{"formula": "monoclinic La-Zn-In compound La3Zn8In3", "sg": "C2/m", "case": "neutral oxygen interstitial, 28-atom cell", "xc": "hybrid DFT (HSE06)", "mean density of states in a window of roughly ±0.4 eV centred on EF [states/eV per atom]": 0.361}
{"formula": "trigonal Pt-Ni compound Pt7Ni2", "sg": "P-31m", "case": "gold dopant on a nickel site, 1 in 6", "xc": "DFT (PBEsol)", "mean density of states in a window of roughly ±0.4 eV centred on EF [states/eV per atom]": 1.457, "spin polarization near the Fermi level [%]": -24.82, "cell spin magnetic moment [μ_B]": 7.404, "highest spin magnetic moment among all atomic sites [μ_B]": 0.849}
{"formula": "orthorhombic Ag-Al compound Ag4Al3", "sg": "Immm", "case": "neutral nitrogen interstitial, 35-atom cell", "xc": "hybrid DFT (HSE06)", "mean density of states in a window of roughly ±0.4 eV centred on EF [states/eV per atom]": 0.232}
{"formula": "tetragonal strontium lanthanum titanium oxide SrLaTi2O6", "sg": "I-42m", "case": "neutral lanthanum-on-strontium antisite defect, 40-atom cell", "xc": "OFR2", "mean density of states in a window of roughly ±0.4 eV centred on EF [states/eV per atom]": 0.339}
{"formula": "monoclinic Au-Cu-Sn compound AuCu7Sn8", "sg": "P2/m", "xc": "hybrid DFT (HSE06)", "mean density of states in a window of roughly ±0.4 eV centred on EF [states/eV per atom]": 0.284}
{"formula": "cubic Zr-Ti-Mo-Cu compound ZrTiMoCu", "sg": "F-43m", "case": "magnesium dopant on a titanium site, 1 in 8", "xc": "hybrid DFT (HSE06)", "mean density of states in a window of roughly ±0.4 eV centred on EF [states/eV per atom]": 0.559}
{"formula": "NbMo2CrN4", "sg": "P3m1", "case": "Ta substituting for Nb, 1 in 4", "xc": "hybrid DFT (HSE06)", "mean density of states in a window of roughly ±0.4 eV centred on EF [states/eV per atom]": 0.382}
{"formula": "orthorhombic strontium iridium germanide Sr2IrGe", "sg": "Amm2", "case": "neutral iridium vacancy, 32-atom cell", "xc": "DFT (r2SCAN)", "mean density of states in a window of roughly ±0.4 eV centred on EF [states/eV per atom]": 0.556}
{"formula": "cubic Au-In compound Au3In", "sg": "Pm-3m", "case": "neutral interstitial gold, 32-atom cell", "xc": "N12-SX", "mean density of states in a window of roughly ±0.4 eV centred on EF [states/eV per atom]": 0.245}
{"formula": "Ti7Cu3Al4", "sg": "P4mm", "case": "Sn substituting for Al (site 2 of 4), 12.5% Sn", "xc": "DFT (r2SCAN)", "mean density of states in a window of roughly ±0.4 eV centred on EF [states/eV per atom]": 0.914}
{"formula": "hexagonal ordered Mg4.5Cd0.5Au3", "sg": "P-6", "case": "close pair", "xc": "DFT (r2SCAN)", "mean density of states in a window of roughly ±0.4 eV centred on EF [states/eV per atom]": 0.312, "pair binding energy (negative = bound) [eV]": 0.072}
{"formula": "cubic lithium barium ruthenium oxide LiBa4Ru3O12", "sg": "Im-3m", "case": "neutral oxygen vacancy (next to 1 Li and 1 Ru), 40-atom cell", "xc": "DFT (r2SCAN)", "remark": "not the ground state; doubtful: the cells may be in different spin or electronic states, so their differences needn't come from the stated change", "mean density of states in a window of roughly ±0.4 eV centred on EF [states/eV per atom]": 0.476, "spin polarization near the Fermi level [%]": 33.82, "cell spin magnetic moment [μ_B]": 8.932, "highest spin magnetic moment among all atomic sites [μ_B]": 1.125}
{"formula": "tetragonal scandium manganese silver carbide Sc2MnAgC", "sg": "P4/mmm", "case": "neutral manganese vacancy, 30-atom cell", "xc": "DFT (PBEsol)", "remark": "not the ground state; doubtful: the cells may be in different spin or electronic states, so their differences needn't come from the stated change", "mean density of states in a window of roughly ±0.4 eV centred on EF [states/eV per atom]": 0.753, "spin polarization near the Fermi level [%]": -14.10, "cell spin magnetic moment [μ_B]": 2.56, "highest spin magnetic moment among all atomic sites [μ_B]": 1.729}
{"formula": "tetragonal Ti-V-Mn compound Ti3VMn4", "sg": "P4/mmm", "xc": "DFT (PBEsol)", "mean density of states in a window of roughly ±0.4 eV centred on EF [states/eV per atom]": 0.989}
{"formula": "monoclinic ordered Sn0.4375Ge0.125Si0.4375", "sg": "P2", "case": "neutral tin vacancy (site 1 of 5), 32-atom cell", "xc": "hybrid DFT (HSE06)", "remark": "doubtful: a label or description may not fit the structure that was computed", "mean density of states in a window of roughly ±0.4 eV centred on EF [states/eV per atom]": 0.137}
{"formula": "tetragonal ordered In0.5Ga0.5S", "sg": "I4/mcm", "xc": "DFT (LDA)", "mean density of states in a window of roughly ±0.4 eV centred on EF [states/eV per atom]": 0.123}
{"formula": "tetragonal V-Mo-Au compound V2MoAu", "sg": "P4/mmm", "case": "neutral vanadium-on-molybdenum antisite defect, 32-atom cell", "xc": "DFT (r2SCAN)", "mean density of states in a window of roughly ±0.4 eV centred on EF [states/eV per atom]": 1.048}
{"formula": "hexagonal titanium chromium aluminum carbide Ti2Cr2AlC3", "sg": "P6_3/mmc", "xc": "BLYP", "mean density of states in a window of roughly ±0.4 eV centred on EF [states/eV per atom]": 0.558, "spin polarization near the Fermi level [%]": 20.97, "highest spin magnetic moment among all atomic sites [μ_B]": 0.972}
{"formula": "tetragonal Mn-Co-Pd compound MnCoPd6", "sg": "P4/mmm", "case": "neutral oxygen interstitial, 32-atom cell", "xc": "r2SCAN+rVV10", "mean density of states in a window of roughly ±0.4 eV centred on EF [states/eV per atom]": 0.773, "spin polarization near the Fermi level [%]": -30.65, "highest spin magnetic moment among all atomic sites [μ_B]": 4.192}
{"formula": "orthorhombic Mn-Sn compound MnSn4", "sg": "Fmmm", "xc": "DFT (r2SCAN)", "mean density of states in a window of roughly ±0.4 eV centred on EF [states/eV per atom]": 0.450, "highest spin magnetic moment among all atomic sites [μ_B]": 3.224}
{"formula": "cubic Cu3SbSe4", "sg": "P-43m", "case": "neutral antimony vacancy, 32-atom cell", "xc": "v2-sregTM", "mean density of states in a window of roughly ±0.4 eV centred on EF [states/eV per atom]": 0.612}
{"formula": "monoclinic Nb-Cu-Al compound Nb3Cu2Al4", "sg": "C2/m", "xc": "SG4", "mean density of states in a window of roughly ±0.4 eV centred on EF [states/eV per atom]": 0.600}
{"formula": "hexagonal Sc4P3Te", "sg": "P6_3/mmc", "case": "selenium dopant on a phosphorus site (site 1 of 2), 1 in 18", "xc": "DFT (PBEsol)", "mean density of states in a window of roughly ±0.4 eV centred on EF [states/eV per atom]": 0.290}
{"formula": "tetragonal ordered LaRh2Ga1.5Al0.5", "sg": "P-4m2", "case": "neutral aluminum-on-rhodium antisite defect (site 1 of 3), 30-atom cell", "xc": "HISS", "mean density of states in a window of roughly ±0.4 eV centred on EF [states/eV per atom]": 0.458}